Simulation summary

Task: estimate the r2SCAN meta-GGA result for In<sub>3</sub>NiY<sub>3</sub>Ge<sub>2</sub> (#189).
Answer: principal EFG component V<sub>zz</sub> at the In site -11.1 ×10²¹ V/m², asymmetry parameter of the electric field gradient at In 0.13, In quadrupolar coupling constant C<sub>Q</sub> (absolute value) 208 MHz, highest pure quadrupole resonance frequency of indium 34.5 MHz, principal EFG component V<sub>zz</sub> at the Ge site -10.9 ×10²¹ V/m² and asymmetry parameter of the electric field gradient at Ge 0.01

Task: estimate the r2SCAN meta-GGA result for Al<sub>2</sub>GaSc<sub>2</sub> (#38).
Answer: 3d-projected electron count per Sc site in the occupied bands 2.0, scandium 3d band centre (filled states only, Fermi level at zero) -1.61 eV, 4s-projected electron count per Ga site in the occupied bands 1.1, gallium 4s band centre (filled states only, Fermi level at zero) -6.96 eV, 4p-projected electron count per Ga site in the occupied bands 2.4 and gallium 4p band centre (filled states only, Fermi level at zero) -3.11 eV

Q: What does r2SCAN meta-GGA give for Ca2Au2In3Ga (Cm)?
A: The mean Bader atomic volume of calcium is 14.4 Å3, the mean Bader atomic volume of gold is 28.2 Å3, the mean Bader atomic volume of indium is 25.2 Å3 and the mean Bader atomic volume of gallium is 20.0 Å3.

Task: estimate the r2SCAN meta-GGA result for In<sub>3</sub>IrRhZr<sub>3</sub> (#174).
Answer: bare Drude plasma energy 3.45 eV, smallest principal value of unscreened ħω_p 2.39 eV, lowest plasmon frequency 14.56 eV, α<sub>s</sub> (opaque sample) 41 %, VLT (10 nm film) 19 % and hyperbolic bandwidth 0.00 eV